Simulation summary

When a Si dangling bond (backed by three Si, a model of the Pb1 centre) near the interface of SiO2/Si(001) (model 2) (1.1 Å on the silicon side of interface no. 2) is calculated with HSE06 (remark: one site in one model), the net spin moment (charge state 0) is 1 μB, the length of the Si atom's shortest bond, to Si (charge state 0) is 2.329 Å, the intrinsic atomic orbital (IAO) charge of the Si atom (charge state 0) is -0.10 e and the largest Hirshfeld spin of one atom, on Si (charge state 0) is 0.57 μB.
When [SiO(C2H5O2)(OH)2]- in aqueous media (tetrahedral, singlet, ligand bound by 1 alcohol O, protonated at alcohol O; ligand, in any protonation state: ethylene glycol) is calculated with B3LYP-D4/C-PCM with 12 explicit outer waters, the mean bond length from Si to the ligand's alcohol O is 1.672 Å, the mean bond length from Si to oxo is 1.589 Å, the mean bond length from Si to hydroxide is 1.647 Å, the number of hydrogen bonds donated to the outer waters is 2 and the number of hydrogen bonds accepted from the outer waters is 7.
When a magnesium interstitial defect in 4H-SiC (space group P6_3mc) (4H polytype, +2 charge state, defect concentration 1×10²⁰ cm⁻³, free-carrier scattering neglected, RTA at 300 K) is calculated with r2SCAN + T-matrix and Boltzmann transport (remark: this method missed its lab check on dopants that give free carriers; the defect's scattering is probably a little low), the phonon frequency (below which 50% of the heat is carried) is 3.7 THz and the phonon mean free path (below which 50% of the heat is carried) is 1100 nm.
We ran LAK on r2SCAN geometries on an O atom (bonded to 1 In, 1 Ga and 1 Zn; 2.68 Å from the defect) at interstitial H (charge -1; as a hydroxyl; nearest metals Ga at 2.4 Å, Zn at 2.6 Å, In at 2.6 Å, Ga at 3.0 Å and Ga at 3.1 Å) in low-density a-InGaZnO4 (ρ = 4.75 g/cm³) (remark: such values missed their lab check; a learned potential made the glass; metals trap two of the electrons, and in HSE06 such forms are almost never as stable as charge +1; includes a lasting rearrangement of the glass) and found that its quadrupole coupling C_Q of ¹⁷O is 4.67 MHz.